Calculated properties

monoclinic Pt2RuNiSi4 (Pm, monoclinic) by GGA-PBEsol (remark: doubtful: the cells may be in different spin or electronic states, so their differences needn't come from the stated change) → electronic DOS in a window of about ±0.2 eV centered on the Fermi energy 0.362 states/eV per atom
MnP-type NiSi (Pnma, orthorhombic), at 12 GPa by r²SCAN → electronic DOS in a window of about ±0.2 eV centered on the Fermi energy 0.231 states/eV per atom